Crystal  System  Theory  Remark  Result
TiO2 glass  one N2 molecule, lowest-energy site in one cell, centered 2.21 Å from the nearest atom of the pristine glass, shortest contact N–O 2.34 Å  PBE0-D3(BJ) on r²SCAN+rVV10 geometries  not checked against measurements; a learned potential made the glass  incorporation energy relative to the isolated gas species (negative if bound) 1.07 eV
added Cr atom in a-SiCN:H (H content 39 at.%)  in the 0 charge state, mean over the most stable site of each cell  PBEsol on r²SCAN geometries  not checked against measurements; the glass is a bond-switching model  heat of solution relative to bulk Cr 2.52 eV; solution energy relative to a free chromium atom -2.22 eV